Calculated properties

formula & case & method & remark & In 3d chemical shift in binding energy, referenced to the average of all In sites in the defect-free film [eV] \\
\hline
InGaZnO$_{4}$ in the amorphous state & In atom (neighbours O at 2.06, 2.08, 2.19 and 2.27 Å; H at 1.85 Å; nearest metal In at 3.13 Å; 1.85 Å from the defect) at an O vacancy holding two H (charge +2; as one H on metal and a hydroxyl; the missing O was bonded to 2 In and 1 Zn; nearest metals In at 2.0 Å, In at 2.3 Å, Zn at 2.7 Å, Ga at 3.4 Å and Ga at 3.6 Å) & LAK ΔSCF on r²SCAN geometries & not checked against measurements; a learned potential made the glass; the structure isn't a minimum in HSE06; without the cell's charged background, about 0.2 eV higher per unit of positive charge & 0.52 \\